formula & case & theory & remark & isotropic ¹¹⁵In hyperfine coupling [MHz] & principal ¹¹⁵In hyperfine value (smallest in size) [MHz] & principal ¹¹⁵In hyperfine value (middle in size) [MHz] & principal ¹¹⁵In hyperfine value (largest in size) [MHz] \\
\hline
amorphous InGaZnO4 of low density (5.53 g/cm³) & In atom (neighbours O at 2.08, 2.10, 2.14 and 2.24 Å; nearest metal In at 3.26 Å; 2.17 Å from the defect) at an O vacancy (charge +1; the missing O was bonded to 2 In and 2 Zn; nearest metals In at 1.9 Å, In at 2.2 Å, Zn at 2.4 Å, Zn at 3.1 Å and Zn at 3.6 Å) & HSE06 on r2SCAN geometries & not checked against measurements; a learned potential made the glass; this method's Ga and In couplings were 30 to 70% too small in two measured radicals; the isotropic part lacks core polarization; this form is never the stable one in HSE06 & 1087 & 1064 & 1068 & 1130 \\